Computed values

SiH3SiH2SiH2* → SiH3SiH2* + SiH2* step on the Si-terminated PtSi(011) surface, indexed with b < a < c
functional: r2SCAN+rVV10//rev-vdW-DF2
remark: not checked against measurements
energy change of the surface reaction, each species adsorbed on its own: -0.58 eV